Simulation summary

* TiZr2Se3Te3 (space group P3m1): r2SCAN+rVV10 lowest ω_opt(Γ) (< 0 if imaginary) 20.57 1/cm
* 15R-SiC, -0.8% biaxial strain in the (11-20) plane: non-SCC DFTB (tight binding) lowest ω_opt(Γ) (< 0 if imaginary) 173.7 1/cm
* In6Ir (space group P4/mmm), +3% biaxial strain in the (110) plane: PET-MAD-S 1.6 (machine-learned potential) lowest ω_opt(Γ) (< 0 if imaginary) 12.41 1/cm
* InPdRuCa (space group F-43m): PET-OMat-S (machine-learned potential) lowest ω_opt(Γ) (< 0 if imaginary) 111.3 1/cm
* LiAgAl2S4 (space group I-4), on the lattice of LiAgAl2Se4: GGA-PBEsol lowest ω_opt(Γ) (< 0 if imaginary) 56.92 1/cm
* BaAl2Se2Te2 (space group Cccm), -1% uniaxial strain along [100]: GGA-PBEsol lowest ω_opt(Γ) (< 0 if imaginary) 25.81 1/cm, average high-frequency dielectric constant 6.378, long-wavelength index of refraction (isotropic average) 2.525
* CuTaTi (space group P4/nmm): GGA-PBEsol lowest ω_opt(Γ) (< 0 if imaginary) 100.3 1/cm
* GaInAsSb (space group Pmm2), -4.5% uniaxial strain along [100], other dimensions held: r²SCAN lowest ω_opt(Γ) (< 0 if imaginary) 28.89 1/cm
* InNi4Sc (space group Cmmm): r²SCAN lowest ω_opt(Γ) (< 0 if imaginary) 39.94 1/cm
* Al2Ga2N3As (space group P3m1), at 10 GPa: PET-MAD-S 1.6 (machine-learned potential) lowest ω_opt(Γ) (< 0 if imaginary) 75.81 1/cm
* B20 CrGe (space group P213): HSE (remark: doubtful) lowest ω_opt(Γ) (< 0 if imaginary) -43.79 1/cm
* SnCa2O4 (space group Pbam), at 9 GPa: GGA-PBEsol lowest ω_opt(Γ) (< 0 if imaginary) 109.1 1/cm, average high-frequency dielectric constant 4.002, long-wavelength index of refraction (isotropic average) 2.001
* Pb2Pt3Ti3Si (space group P3m1): GGA-PBEsol lowest ω_opt(Γ) (< 0 if imaginary) 53.51 1/cm
* Ti4NiPd (space group Cmmm): EAM (force field) lowest ω_opt(Γ) (< 0 if imaginary) 43.90 1/cm
* δ-AuSn (space group P63/mmc), +1% uniaxial strain along [11-20]: HSE12s lowest ω_opt(Γ) (< 0 if imaginary) 48.79 1/cm
* RbMgAsCl6 (space group P312): PET-OMAD-S (machine-learned potential) lowest ω_opt(Γ) (< 0 if imaginary) 48.30 1/cm